NiAs-type niobium(II) sulfide, under biaxial strain of +3% in the (101̄0) plane / HSE06 / computed energy band gap: 0.00 eV
CsHO (space group Cmc2₁), +3% (001) biaxial strain, out-of-plane dimension fixed / evGW0@r²SCAN / computed energy band gap: 6.32 eV
TiIrMgAl (space group F4̄3m), lattice fixed to that of TiIrZnAl / r2SCAN / computed energy band gap: 1.12 eV
TaIrPtZn (space group I4̄m2) / HSEsol / computed energy band gap: 0.00 eV